crystal & system & method & remark & result \\
\hline
a bilayer of GaSe-type Ga2SeTe (Te-Ga-Ga-Se from the bottom) on GaSe-type Ga2SeTe (Se-Ga-Ga-Te from the bottom) sliding from AbbA BccB to AbbA CaaC stacking & sites lettered from the bottom, anions in capitals & r2SCAN+rVV10 & not checked against measurements & lattice const. (fixed to the 1L value) 3.914 angstrom; magnitude of the electrostatic potential step across a lone GaSe-type Ga2SeTe layer on this lattice 0.357 V; Δ(V_vac,top − V_vac,bottom) 56.5 mV; reversible 2D polarisation P_⊥ (half the absolute change in perpendicular dipole moment per unit area) 0.250 pC/m; interlayer E_bind 15.13 meV/Å^2; barrier height along the sliding path 15.25 meV per unit cell \\
bilayer of GaSe-type GaInSe2 (Se-Ga-In-Se from the bottom) on GaSe-type GaInSe2 (Se-In-Ga-Se from the bottom) sliding from AbbA BaaB to AbbA CbbC stacking & stacking written from the bottom layer up, anion sites capitalized & optB86b-vdW & not checked against measurements & lattice const. (fixed to the 1L value) 3.893 angstrom \\
a bilayer of GaSe-type GaInTe2 (Te-Ga-In-Te from the bottom) sliding from AbbA BaaB to AbbA CbbC stacking & sites lettered from the bottom, anions in capitals & r2SCAN+rVV10 & - & lattice const. (fixed to the 1L value) 4.176 angstrom \\
bilayer of GaSe-type GaInS2 (S-In-Ga-S from the bottom) on GaSe sliding from AbbA BaaB to AbbA CbbC stacking & bottom-up stacking notation, uppercase anions, strained into a commensurate 1×1 cell & rev-vdW-DF2 & not checked against measurements & lattice const. 3.759 angstrom; Δ(V_vac,top − V_vac,bottom) 7.5 mV; reversible 2D polarisation P_⊥ (half the absolute change in perpendicular dipole moment per unit area) 0.033 pC/m \\
bilayer of H-WSTe (Te-W-S from the bottom) on H-WSTe (S-W-Te from the bottom) sliding from AbA BcB to AbA CaC stacking & stacking written from the bottom layer up, anion sites capitalized & r2SCAN+rVV10 & not checked against measurements & lattice const. (fixed to the 1L value) 3.350 angstrom; magnitude of the electrostatic potential step across a lone H-WSTe layer on this lattice 1.459 V; Δ(V_vac,top − V_vac,bottom) 34.4 mV; reversible 2D polarisation P_⊥ (half the absolute change in perpendicular dipole moment per unit area) 0.152 pC/m; interlayer E_bind 21.40 meV/Å^2; barrier height along the sliding path 12.33 meV per unit cell \\
6-layer stack of BN in Ab Bc Ab Ca Ab Bc stacking & stacking written from the bottom layer up, anion sites capitalized & DFT-LDA & not checked against measurements & lattice const. (fixed to the 1L value) 2.489 angstrom; out-of-plane potential difference (top minus bottom, in vacuum) 151.3 mV; out-of-plane dipole moment per unit area P_2D (positive upward) 1.34 pC/m \\
a bilayer of α-In2Se3-type Ga2Te3 (fourfold side down) on α-In2Se3-type Ga2Te3 (fourfold side up) sliding from AcBbA BaAcB to AcBbA CbBaC stacking & sites lettered from the bottom, anions in capitals & r2SCAN+rVV10 & not checked against measurements; a layer's own planes slip at some shifts, so it may keep its form only by symmetry & lattice const. (fixed to the 1L value) 4.093 angstrom; interlayer binding energy (in AcBbA CbBaC stacking) 15.68 meV/Å² \\
bilayer of HfSSe (S-Hf-Se from the bottom) on GaSe sliding from AbbA BaC to AbbA CbA stacking & bottom-up stacking notation, uppercase anions, strained into a commensurate 1×1 cell & rev-vdW-DF2 & not checked against measurements & lattice const. 3.728 angstrom; Δ(V_vac,top − V_vac,bottom) 26.0 mV; reversible 2D polarisation P_⊥ (half the absolute change in perpendicular dipole moment per unit area) 0.115 pC/m \\
bilayer of SnSSe (Se-Sn-S from the bottom) on GaSe sliding from AbbA BaC to AbbA CbA stacking & bottom-up stacking notation, uppercase anions, strained into a commensurate 1×1 cell & rev-vdW-DF2 & not checked against measurements & lattice const. 3.771 angstrom; Δ(V_vac,top − V_vac,bottom) 25.5 mV; reversible 2D polarisation P_⊥ (half the absolute change in perpendicular dipole moment per unit area) 0.113 pC/m \\
bilayer of PtSSe (S-Pt-Se from the bottom) sliding from AbC AbC to AbC BcA stacking & stacking written from the bottom layer up, anion sites capitalized & rev-vdW-DF2 & not checked against measurements & lattice const. (fixed to the 1L value) 3.628 angstrom; Δ(V_vac,top − V_vac,bottom) 106.3 mV; reversible 2D polarisation P_⊥ (half the absolute change in perpendicular dipole moment per unit area) 0.470 pC/m \\
a CuInP2S6-type monolayer of CuLaP2S6 & relaxed from a polar start, dipole pointing down & GGA-PBEsol & not checked against measurements; another form is lower than the polar one & lattice const. 6.219 angstrom; thickness t between the top and bottom planes of atoms 3.35 angstrom; out-of-plane dipole moment per unit area P_2D (positive upward) -1.18 pC/m; step in the planar-averaged electrostatic potential, upper vacuum minus lower -0.134 V \\
bilayer of MoSiGeN4 (N-Ge-N-Mo-N-Si-N from the bottom) on MoSi2N4 sliding from AbBcBbA BcCaCcB to AbBcBbA CaAbAaC stacking & bottom-up stacking notation, uppercase anions, strained into a commensurate 1×1 cell & optB86b-vdW & not checked against measurements & lattice const. 2.927 angstrom; Δ(V_vac,top − V_vac,bottom) -219.9 mV; reversible 2D polarisation P_⊥ (half the absolute change in perpendicular dipole moment per unit area) 0.974 pC/m; peak interlayer shear stress (out of AbBcBbA BcCaCcB stacking) 558 MPa \\